DFT results

At the r²SCAN level, the Σ89 (994)[1-10] symmetric tilt grain boundary in bcc Mo shows a nearest-neighbor Mo-Mo distance (shortest) of 2.40 angstrom.